compound	symmetry	system	method	remark	result
CF3COOH adsorbed on bare Si(100), with buckled dimers (p(2×2))	-	coverage 0.85 per nm², reacted: split into C2O2F3 (on Si) and H (on Si), 1 O-H bond opened	rev-vdW-DF2//r²SCAN+rVV10	the same calculation in r2SCAN+rVV10 missed its lab check; other products may be lower	E_ads for reactive adsorption from the gas phase (negative if exothermic) -2.62 eV
glassy HfO2	-	one Ar atom, at the bottleneck of one simulation cell, within a ring of 4 Hf and 4 O, centered 2.03 Å from the nearest atom of the unperturbed glass, shortest contact Ar···O 2.41 Å	r²SCAN on r²SCAN+rVV10 geometries	not checked against measurements; a learned potential made the glass; bonds of the glass change; a lower path may be missing	Ea for permeation (highest transition state on the easiest route through the glass vs. the free gas) 4.52 eV; migration barrier from the lowest-energy site to the highest saddle point on the most favorable path through the glass 2.75 eV
InGaZnO4 (indium gallium zinc oxide)	P2/m	Rh substitutional on Ga, no cation disorder, net spin moment per supercell 1 μB in charge state +1 and 2 μB in charge state 0	DD-r²SCAN	such barriers missed their lab check, and real ones can be far lower	classical activation energy for electron capture at charge +1, from the CC diagram 0.16 eV; Marcus barrier for conduction-band electron capture by the +1 charge state 0.20 eV; Marcus hole-capture barrier, q = 0 0.08 eV
amorphous SiO2 film surface with an areal OH density of 4.1/nm²	-	SiH3Cl adsorbed, cell footprint 1.45 nm²	rev-vdW-DF2//r²SCAN+rVV10	not checked against measurements; one patch of a glass that a learned potential made; the slab has a lower form	molecular adsorption energy (negative if bound) -0.52 eV
gaseous RuCl3Br	-	name: bromotrichlororuthenium	CCSD(T)//ωB97X-D3(BJ)	not checked against measurements	anion vertical electron detachment energy (VEDE) 4.72 eV
CH2CH* → CH2* + CH* on Mo(111)	-	-	rev-vdW-DF2	this method missed its lab check	forward activation barrier from the adsorbed reactant 0.62 eV
bare Ru(0001)	-	butanethiol adsorbed, 1.01 nm² cell	r²SCAN+rVV10	-	dipole moment change per cell upon adsorption (positive end outward = positive) 0.74 e Å; work-function shift on adsorption -1.34 eV; zero-point energy (ZPE) contribution to the adsorption energy 0.01 eV; harmonic entropy change of adsorption, ΔS_ads(250 °C, 1 bar) -194 J/(mol K)
clean copper (111) surface	-	reaction HfI4 → HfI3* + I* at a full inhibitor layer of acetic acid (bound by AcOH → C2H3O2* + ½ H2; 6.7 per nm²), surface cell area 1.48 nm², p = 10 Pa	transition-state theory on r²SCAN+rVV10	not checked against measurements; a higher saddle may lie on the way; from a constrained structure, not a true saddle; the inhibitors move aside, over an unknown barrier; the top may be a constrained point on the way into the layer; with estimated vibrations	lg(r_net / s⁻¹) per site, competing pathways excluded, T = 150 °C -4.3; lg(r_net / s⁻¹) per site, competing pathways excluded, T = 250 °C -3.9; lg(r_net / s⁻¹) per site, competing pathways excluded, T = 350 °C -3.6